Calculated properties

Calculations on LiAgCuF4 (space group No. 82) with r²SCAN yield a theoretical smallest valence-to-conduction band separation at the same k-point of 1.54 eV.